Q: What does DFT-LDA give for cubic PbTiO3 (Pm-3m)?
A: The computed VBM–CBM gap is 1.47 eV.